Zr₃Rh₂ (P4/mmm) by r2SCAN => occupation n_4d per Zr atom 3.0, occupied Zr 4d band centre relative to E_F -2.32 eV, occupation n_4d per Rh atom 8.3, occupied Rh 4d band centre relative to E_F -3.21 eV
Sc₄GeBr₆ (Pbam) by r²SCAN+rVV10 => occupation n_4p per Br atom 5.4, occupied Br 4p band centre relative to E_F -5.17 eV
CeGaSn₂Cl₈ (P-1) by r²SCAN+U => occupation n_5d per Ce atom 1.5, occupation n_4f per Ce atom 1.2, DOS-weighted average of E − E_VBM over occupied Ce 4f states -0.13 eV, occupation n_4s per Ga atom 2.0, DOS-weighted average of E − E_VBM over occupied Ga 4s states -2.97 eV, occupation n_4p per Ga atom 0.8
Y₂Rh₅GaB₂ (P4/mbm) by r2SCAN => occupation n_4d per Y atom 2.0, occupied Y 4d band centre relative to E_F -3.26 eV, occupation n_4d per Rh atom 8.2, occupied Rh 4d band centre relative to E_F -2.98 eV, occupation n_4s per Ga atom 1.1, occupied Ga 4s band centre relative to E_F -7.11 eV
YSc2Pt2In3 (Amm2) by r2SCAN => occupation n_4d per Y atom 2.2, occupied Y 4d band centre relative to E_F -2.72 eV, occupation n_3d per Sc atom 1.8, occupied Sc 3d band centre relative to E_F -2.32 eV, occupation n_5d per Pt atom 9.0, occupied Pt 5d band centre relative to E_F -3.63 eV
Cs3V2Br9 (P63/mmc) by r²SCAN+U+rVV10 => occupation n_5p per Cs atom 6.0, DOS-weighted average of E − E_VBM over occupied Cs 5p states -7.03 eV, occupation n_3d per V atom 3.5, DOS-weighted average of E − E_VBM over occupied V 3d states -1.79 eV, occupation n_4p per Br atom 5.5, DOS-weighted average of E − E_VBM over occupied Br 4p states -1.98 eV
La₄TiSn₈ (Pmm2) by r2SCAN => occupation n_5s per Sn atom 1.4, occupied Sn 5s band centre relative to E_F -7.09 eV, occupation n_5p per Sn atom 2.6, occupied Sn 5p band centre relative to E_F -2.12 eV
Rb4HCl2F (P2/m) by r²SCAN+rVV10 => occupation n_2p per F atom 5.8, DOS-weighted average of E − E_VBM over occupied F 2p states -2.82 eV
Ir₂InGa (P4/mmm) by r2SCAN => occupation n_5d per Ir atom 8.1, occupied Ir 5d band centre relative to E_F -2.77 eV, occupation n_5s per In atom 0.9, occupied In 5s band centre relative to E_F -7.30 eV, occupation n_5p per In atom 2.1, occupied In 5p band centre relative to E_F -4.67 eV
CsRbMgPb (Ama2) by r2SCAN => occupation n_6p per Pb atom 4.0, DOS-weighted average of E − E_VBM over occupied Pb 6p states -0.71 eV
Y₃RhPt₂GaSn₂ (Amm2) by r2SCAN => occupation n_4s per Ga atom 1.2, occupied Ga 4s band centre relative to E_F -6.51 eV, occupation n_4p per Ga atom 2.3, occupied Ga 4p band centre relative to E_F -2.51 eV, occupation n_5s per Sn atom 1.3, occupied Sn 5s band centre relative to E_F -7.87 eV
CaBiO₃ (R3) by r2SCAN => occupation n_6s per Bi atom 1.4, DOS-weighted average of E − E_VBM over occupied Bi 6s states -8.84 eV, occupation n_6p per Bi atom 1.2, DOS-weighted average of E − E_VBM over occupied Bi 6p states -4.23 eV, occupation n_2p per O atom 5.1, DOS-weighted average of E − E_VBM over occupied O 2p states -2.53 eV
ThFe₄Al₈ (I4/mmm) by r2SCAN => occupation n_3p per Al atom 2.2, occupied Al 3p band centre relative to E_F -3.68 eV
La₂Pd₂In (P4/mbm) by r2SCAN => occupation n_5d per La atom 2.1, occupied La 5d band centre relative to E_F -2.28 eV, occupation n_4f per La atom 0.2, occupied La 4f band centre relative to E_F -2.03 eV, occupation n_4d per Pd atom 9.2, occupied Pd 4d band centre relative to E_F -3.30 eV
MoRuZn (I4mm) by r2SCAN => occupation n_4d per Mo atom 5.4, occupied Mo 4d band centre relative to E_F -2.64 eV, occupation n_4d per Ru atom 7.4, occupied Ru 4d band centre relative to E_F -2.99 eV, occupation n_3d per Zn atom 9.9, occupied Zn 3d band centre relative to E_F -7.28 eV
Li₂PuTiF₈ (I-4) by r²SCAN+U => occupation n_6d per Pu atom 0.9, DOS-weighted average of E − E_VBM over occupied Pu 6d states -6.58 eV, occupation n_5f per Pu atom 5.2, DOS-weighted average of E − E_VBM over occupied Pu 5f states -0.69 eV, occupation n_3d per Ti atom 1.9, DOS-weighted average of E − E_VBM over occupied Ti 3d states -3.84 eV